Q: What does rev-vdW-DF2 give for the reaction Al(CH3)3* → Al(CH3)2* + CH3* on Mo(110) precovered with 2.3 acac per nm² (1.75 nm² cell, acac: acetylacetonate) (remark: the layer has a lower arrangement that the search missed)?
A: The d(Al–C) at the transition state for the bond being cleaved is 2.60 angstrom, the magnitude of the imaginary vibrational wavenumber at the saddle point, slab kept rigid is 45 cm⁻¹, the Q_ads^TS (Bader, net) is -0.24 e and the zero-point vibrational energy correction to the forward reaction barrier is -0.02 eV.

Task: estimate the rev-vdW-DF2 result for the reaction Al(CH3CH(CH2)CH3)2(acac)* → Al(CH3CH(CH2)CH3)(acac)* + CH3CH(CH2)CH3* on Al-terminated NiAl(100) (acac: acetylacetonate).
Answer: d(Al–C) at the transition state for the bond being cleaved 2.18 angstrom, magnitude of the imaginary vibrational wavenumber at the saddle point, slab kept rigid 47 cm⁻¹, Q_ads^TS (Bader, net) -1.99 e and zero-point vibrational energy correction to the forward reaction barrier 0.00 eV

Task: estimate the rev-vdW-DF2 result for the reaction Al(C2H5)2(Cp)* → Al(C2H5)2* + (Cp)* on Al-terminated Ni2Al3(10-11) (remark: the barrier may be too low, as DFT didn't follow the whole path).
Answer: d(Al–C) at the transition state for the bond being cleaved 2.74 angstrom, magnitude of the imaginary vibrational wavenumber at the saddle point, slab kept rigid 63 cm⁻¹, Q_ads^TS (Bader, net) -1.81 e and zero-point vibrational energy correction to the forward reaction barrier 0.01 eV

Task: estimate the rev-vdW-DF2 result for the reaction Al(CH3)3* → Al(CH3)2* + CH3* on Al-terminated θ-CuAl2(001) precovered with 3.8 (Cp) per nm² (surface cell area 1.83 nm²) (remark: the barrier may be far too high, as the path may not begin at the reactant's lowest pose; the surface itself rearranges; the layer rearranges into a higher form than its reference, and a lower one may exist; the search may have missed a lower arrangement of the layer).
Answer: d(Al–C) at the transition state for the bond being cleaved 2.30 angstrom, magnitude of the imaginary vibrational wavenumber at the saddle point, slab kept rigid 420 cm⁻¹, Q_ads^TS (Bader, net) 0.04 e and zero-point vibrational energy correction to the forward reaction barrier 0.01 eV

Task: estimate the rev-vdW-DF2 result for the reaction Al(CH3O)(CH3)* → Al(CH3O)* + CH3* on Al-terminated D023-ZrAl3(110).
Answer: d(Al–C) at the transition state for the bond being cleaved 2.58 angstrom, magnitude of the imaginary vibrational wavenumber at the saddle point, slab kept rigid 63 cm⁻¹, Q_ads^TS (Bader, net) -0.75 e and zero-point vibrational energy correction to the forward reaction barrier -0.03 eV